Computed values

We ran r²SCAN+rVV10//rev-vdW-DF2 on the reaction HCOOH* → HCOO* + H* on Mo(321) precovered with 9.0 CO per nm² (1.11 nm² cell) (remark: the same calculation in rev-vdW-DF2 missed its lab check on clean surfaces' barriers; the layer has a lower arrangement that the search missed; the search may have missed a lower arrangement of the layer) and found that its ETS(covered) − ETS(clean), both relative to the gas phase is 0.84 eV. When the reaction N2H4* → NH2NH* + H* on Rh(211) precovered with 1.7 (MeCp) per nm² (1.78 nm² cell) is calculated with RPBE//rev-vdW-DF2 (remark: the layer has a lower arrangement that the search missed; the clean surface's cell may differ in width), the ETS(covered) − ETS(clean), both relative to the gas phase is 0.14 eV. When the reaction Ir(EtCp)(chd)* + O* → Ir(cyclo[C(CHCH3)CHCHCHCH])(chd)* + OH* on Ir(211) precovered with 7.7 O per nm² (1.82 nm² cell, chd: 1,3-cyclohexadiene) is calculated with optB88-vdW//rev-vdW-DF2 (remark: the same calculation in rev-vdW-DF2 missed its lab check on clean surfaces' barriers; the clean surface's cell may differ in width), the ETS(covered) − ETS(clean), both relative to the gas phase is 3.59 eV. When Si3H8* → SiH3SiH2SiH2* + H* on Br-precovered, Si-terminated tetragonal MoSi2(112) (6.5 Br/nm²) (A = 1.24 nm²) is calculated with r²SCAN+rVV10//rev-vdW-DF2 (remark: the same calculation in rev-vdW-DF2 missed its lab check on clean surfaces' barriers; the layer has a lower arrangement that the search missed; the surface itself rearranges; the layer rearranges into a higher form than its reference, and a lower one may exist; it binds differently on the clean surface), the ETS(covered) − ETS(clean), both relative to the gas phase is 0.82 eV. When the reaction AlH(CH3)2* → Al(CH3)2* + H* on Al-terminated RuAl(100) precovered with 16.7 O per nm² (1.07 nm² cell) is calculated with optB88-vdW//rev-vdW-DF2 (remark: the same calculation in rev-vdW-DF2 missed its lab check on clean surfaces' barriers; the layer has a lower arrangement that the search missed; the surface itself rearranges; the layer rearranges into a lower form than its reference; only an estimate, as no saddle converged; it binds differently on the clean surface), the ETS(covered) − ETS(clean), both relative to the gas phase is -1.18 eV. We ran RPBE//rev-vdW-DF2 on the reaction Sc(MeCp)3* → Sc(MeCp)2* + (MeCp)* on Al/Sc-terminated Al3Sc(111) precovered with 6.9 CH3 per nm² (A = 2.03 nm²) (remark: only an estimate, as no saddle converged; it binds differently on the clean surface; the clean surface's value is doubtful) and found that its ETS(covered) − ETS(clean), both relative to the gas phase is 2.18 eV. We ran RPBE//rev-vdW-DF2 on the reaction SiH(CH3)3* → Si(CH3)3* + H* on Ru(0001) precovered with 9.8 O per nm² (1.02 nm² cell) (remark: the clean surface's value is doubtful; it binds differently on the clean surface) and found that its ETS(covered) − ETS(clean), both relative to the gas phase is -0.07 eV. We ran rev-vdW-DF2 on the reaction Si2Cl6* → 2 SiCl3* on Ni-terminated δ-Ni2Si(100) (axes b < a < c) precovered with 3.8 CO per nm² (A = 1.05 nm²) (remark: this method missed its lab check on clean surfaces' barriers; the layer rearranges into a higher form than its reference, and a lower one may exist; DFT didn't follow the whole path; it binds differently on the clean surface; the clean surface's value is doubtful) and found that its ETS(covered) − ETS(clean), both relative to the gas phase is 1.37 eV. When the reaction Co(Me-amd)2* → Co(CH3NC(CH3)NCH2)(Me-amd)* + H* on Co/Si-terminated CoSi(100) precovered with 3.8 I per nm² (1.56 nm² cell, Me-amd: N,N'-dimethylacetamidinate) is calculated with optB88-vdW//rev-vdW-DF2 (remark: the same calculation in rev-vdW-DF2 missed its lab check on clean surfaces' barriers; the barrier may be far too high, as the path may not begin at the reactant's lowest pose; the search may have missed a lower arrangement of the layer; the clean surface was searched harder than the layer; it binds differently on the clean surface), the ETS(covered) − ETS(clean), both relative to the gas phase is 1.29 eV. We ran optB88-vdW//rev-vdW-DF2 on the reaction Ta(CH3)3Cl2* → Ta(CH3)3Cl* + Cl* on Si-terminated TaSi2(10-12) precovered with 13.8 H per nm² (1.53 nm² cell) (remark: the same calculation in rev-vdW-DF2 missed its lab check on clean surfaces' barriers; the surface itself rearranges; it binds differently on the clean surface) and found that its ETS(covered) − ETS(clean), both relative to the gas phase is 1.06 eV. We ran RPBE//rev-vdW-DF2 on bond scission in H2O* yielding OH* + H* on Si-terminated NiSi2(111) after adsorption of an additional 15.6 Si atoms nm⁻² (A = 1.15 nm²) (remark: the surface itself rearranges; it binds differently on the clean surface) and found that its ETS(covered) − ETS(clean), both relative to the gas phase is 0.03 eV. We ran rev-vdW-DF2 on the reaction Co(tmeda)Cl2* → CoCl2* + tmeda* on Si-terminated CoSi2(111) precovered with 16.1 Si per nm² (1.49 nm² cell, tmeda: tetramethylethylenediamine) (remark: this method missed its lab check on clean surfaces' barriers; the clean surface was searched harder than the layer; only an estimate, as no saddle converged; a reactant or product has no intact minimum) and found that its ETS(covered) − ETS(clean), both relative to the gas phase is 0.31 eV.